First-principles data

4H-SiC (space group P6_3mc), arsenic-magnesium pair (As_Si–Mg_Si), 4H polytype, charge 0, spin 1/2, on the quasi-cubic site of Si and the quasi-cubic site of Si, about C1 symmetry, nucleus: Mg with 4 C at 2.06 to 2.17 Å, part of the defect, 2.17 Å from the atom with the most spin | DD-PBE0 on HSE06 geometries | C_Q(²⁵Mg) 15.3 MHz | N↑ − N↓ in the atom's Voronoi cell 0.052 electrons
MgO (magnesium oxide), palladium dopant on a magnesium site, charge -1, spin 1/2, about D4h symmetry, nucleus: Mg with 6 O at 1.92 to 2.13 Å, 4.3 Å from the atom with the most spin, mean of 2 alike | hybrid DFT (HSE06) | C_Q(²⁵Mg) -12.0 MHz | quadrupolar asymmetry parameter η_Q 0.00 | N↑ − N↓ in the atom's Voronoi cell -0.001 electrons
monoclinic ZrO2 (space group P2_1/c), magnesium-nitrogen pair (Mg_Zr–N_O), charge 0, spin 1/2, on the O site with 3 Zr at a mean 2.09 Å, about C1 symmetry, nucleus: Mg with 6 O at 2.01 to 2.30 Å and 1 N at 2.39 Å, part of the defect, 2.39 Å from the atom with the most spin | PBEsol on HSE06 geometries | C_Q(²⁵Mg) 4.95 MHz | N↑ − N↓ in the atom's Voronoi cell 0.015 electrons
HfO2 (space group Pca21), Mg on Hf's site next to Si on Hf's site, charge -1, spin 1/2, about C1 symmetry, nucleus: Mg with 6 O at 2.03 to 2.40 Å, part of the defect, 2.84 Å from the atom with the most spin | DD-PBE0 on HSE06 geometries (remark: this charge is never the stable one; the electron may be partly the host's own) | C_Q(²⁵Mg) -6.04 MHz | N↑ − N↓ in the atom's Voronoi cell 0.000 electrons
c-BN, magnesium-silicon pair (Mg_B–Si_B), charge +1, spin 1/2, about Cs symmetry, nucleus: Mg with 4 N at 1.82 to 1.85 Å, part of the defect, 1.84 Å from the atom with the most spin | hybrid DFT (HSE06) | C_Q(²⁵Mg) 13.1 MHz | quadrupolar asymmetry parameter η_Q 0.59 | N↑ − N↓ in the atom's Voronoi cell 0.031 electrons | s-orbital spin population in the atom's PAW sphere -0.001 electrons | PAW-sphere p spin population of the atom 0.019 electrons | d-projected spin magnetization within the atom's PAW sphere 0.010 electrons
wurtzite GaN (space group P63mc), Mg on Ga's site next to Zn on Ga's site, charge 0, spin 1, about Cs symmetry, nucleus: Mg with 4 N at 2.02 to 2.09 Å, part of the defect, 2.09 Å from the atom with the most spin | r2SCAN on HSE06 geometries (remark: probably depends on the cell's size) | C_Q(²⁵Mg) 6.84 MHz | N↑ − N↓ in the atom's Voronoi cell 0.011 electrons
C (space group Fd-3m), Be on C's site next to Mg on C's site, charge +1, spin 1/2, about Cs symmetry, nucleus: Mg with 1 Be at 1.91 Å and 8 C at 2.02 to 2.58 Å, part of the defect, 2.02 Å from the atom with the most spin | hybrid DFT (HSE06) | C_Q(²⁵Mg) -17.4 MHz | quadrupolar asymmetry parameter η_Q 0.30 | N↑ − N↓ in the atom's Voronoi cell 0.053 electrons | s-orbital spin population in the atom's PAW sphere -0.001 electrons | PAW-sphere p spin population of the atom 0.018 electrons | d-projected spin magnetization within the atom's PAW sphere 0.017 electrons
AlN (aluminum nitride), magnesium-vacancy pair (Mg_Al–V_N), charge -1, spin 1/2, about Cs symmetry, nucleus: Mg with 3 N at 2.03 to 2.07 Å, part of the defect, 3.0 Å from the atom with the most spin | PBEsol on HSE06 geometries | C_Q(²⁵Mg) 10.0 MHz | N↑ − N↓ in the atom's Voronoi cell 0.060 electrons